Simulation summary

Within rigid-ion Morse (force field), Ba4Si3GeO12 (P1) is found to have a transverse speed of sound in a polycrystal of 2.117 km/s and an elastic Debye temperature of 274.4 K.